formula  system  method  remark  result
the reaction Al(CH3O)* → Al* + CH3O* on Al-terminated D023-ZrAl3(110)  -  r2SCAN+rVV10//rev-vdW-DF2  this method puts whole depositions too far uphill  reaction energy E_rxn, non-interacting separate adsorbates -0.50 eV
OH/H-terminated Si(100)-(2×1) (one of each per dimer, all OH on the same side of the dimer row)  reaction O-H* + O-Ti(NMe2)3* → (O)2Ti(NMe2)2* + HNMe2 (later ligand exchange; following O-H* + Ti(NMe2)4 → O-Ti(NMe2)3* + HNMe2; the grafted Ti is bonded to one O of the surface), 1.18 nm² cell  rev-vdW-DF2//r2SCAN+rVV10  not checked against measurements; may be largely strain  ΔE_rxn (to separated products) -0.01 eV; ΔE_rxn to the adsorbed products, prior to product desorption -0.45 eV; gaseous product desorption energy 0.44 eV
amorphous TiO2  reaction Ti-O + HBr → Ti-Br + H-O of one molecule with one Ti-O bond, at one 1.92 Å bond picked for a low transition state, with the attacked Ti bonded to 5 O, and the leaving O to 3 Ti at angles of 101° and 131° to the bond  r2SCAN on r2SCAN+rVV10 geometries  the same calculation in r2SCAN+rVV10 missed its lab check on reaction energies; a learned potential made the glass; other bonds change too; the search is unsure in glasses with a metal; the molecule falls apart with no barrier; the attacked bond doesn't fully break  energy change on reaction, starting from the free gas and the gas-free glass (negative when favoured) 0.53 eV
H2O* → OH* + H* on Si-terminated HfSi(210) (b < c < a)  -  r2SCAN+rVV10//rev-vdW-DF2  not checked against measurements  reaction energy E_rxn, non-interacting separate adsorbates -0.48 eV
NiCl2(ad) → NiCl(ad) + Cl(ad) on Ni-terminated δ-Ni2Si(100) (axis lengths b < a < c) with Ni precoverage 22.9 nm⁻²  1.05 nm² cell  RPBE//rev-vdW-DF2  this method puts whole depositions too far uphill; a bond is so stretched that an adsorbate may be little more than its pieces; an adsorbed state may be short-lived; it may split as it lands  reaction energy E_rxn, non-interacting separate adsorbates -0.30 eV
Ta(CH3)2Cl2* → Ta(CH3)Cl2* + CH3* on the N-terminated ε-TaN(10-11) surface  -  optB88-vdW//rev-vdW-DF2  this method puts whole depositions too far uphill  reaction energy E_rxn, non-interacting separate adsorbates -0.69 eV
a-SiC:H with 42 at.% H (modeled as Si40C44H60)  reaction Si-C + H2S → Si-SH + H-C of one molecule with one Si-C bond, at one 1.9 Å bond picked for a low transition state, with the attacked Si bonded to 4 C, and the leaving C to 4 Si at angles of 86°, 121° and 122° to the bond  r2SCAN on r2SCAN+rVV10 geometries  the same calculation in r2SCAN+rVV10 missed its lab check on reaction energies; the glass is a bond-switching model  energy change on reaction, starting from the free gas and the gas-free glass (negative when favoured) 1.59 eV
Si0.5Ge0.5(100)-(2×1), with one F on each dimer atom  etch step (*GeF)(*Si)2SiF + F(g) → (*Si)2SiF2 + *GeF• (F• breaking the Si-Ge dimer bond, from the Si side), at a site where one Si atom starts bonded to F at 1.59, Si at 2.35, Si at 2.36, Ge at 2.47 Å, 1.22 nm² cell  r2SCAN+rVV10  not checked against measurements; one random arrangement of the alloy  ΔE_rxn (separated reactants → product) -4.54 eV
reaction Rh(cyclo[CH2CH2CHCHCH2CHCHCH])(acac)* → Rh(acac)* + cyclo[CH2CH2CHCHCH2CHCHCH]* on Rh(100)  acac: acetylacetonate  optB88-vdW//rev-vdW-DF2  this method puts whole depositions too far uphill  reaction energy E_rxn, non-interacting separate adsorbates -0.32 eV
the reaction Ni(CO)4* → Ni(CO)3* + CO* on Si-terminated NiSi2(111) precovered with 15.6 Si per nm²  1.15 nm² cell  rev-vdW-DF2  this method puts whole depositions too far uphill  reaction energy E_rxn, non-interacting separate adsorbates 0.10 eV
hydroxylated MgO(111), with 13.1 bridging OH per nm²  reaction O-H* + Si2Cl6 → O-Si(SiCl3)Cl2* + HCl (first ligand exchange; SiCl3 = trichlorosilyl), 0.91 nm² cell  rev-vdW-DF2//r2SCAN+rVV10  not checked against measurements  energy of reaction ΔEr (reactants and products both separated) -1.14 eV; energy change on going from infinitely separated reactants to surface-bound products, before any desorb -1.39 eV; gaseous product desorption energy 0.25 eV
the reaction SiH* → H* + Si* on Ir(100)  -  RPBE//rev-vdW-DF2  not checked against measurements  reaction energy E_rxn, non-interacting separate adsorbates -0.04 eV
reaction MoCl4* + Si* → MoCl3* + SiCl* on Si-terminated Mo5Si3(110)  -  optB88-vdW//rev-vdW-DF2  this method puts whole depositions too far uphill; a bond is so stretched that an adsorbate may be little more than its pieces  reaction energy E_rxn, non-interacting separate adsorbates -1.30 eV
the reaction SiICH3* → SiCH3* + I* on Mo/Si-terminated tetragonal MoSi2(110)  -  r2SCAN+rVV10//rev-vdW-DF2  not checked against measurements  reaction energy E_rxn, non-interacting separate adsorbates -0.59 eV
H-covered Ge(001)-2×1  reaction SnCl4(g) + H* → SnCl3* + HCl(g) (exchange with a surface group; the two bonds swap partners) at a surface Ge atom, 2.56 nm² cell  ωB97M-V//r2SCAN+rVV10  not checked against measurements  E_rxn (separated products vs. separated reactants) -0.61 eV
the reaction SiIOCH3* → SiOCH3* + I* on Si-terminated ZrSi2(021) (axes c < a < b)  -  rev-vdW-DF2  not checked against measurements  reaction energy E_rxn, non-interacting separate adsorbates -0.92 eV